Calculated properties

| compound | symmetry | theory | ρ [g/cc] | formation energy with respect to competing phases [meV/atom] | crystal binding energy relative to isolated atoms [eV atom⁻¹] |
|---|---|---|---|---|---|
| Pb4CaTe5 | C2/m | r2SCAN+rVV10 | 7.39 | 11 | 3.48 |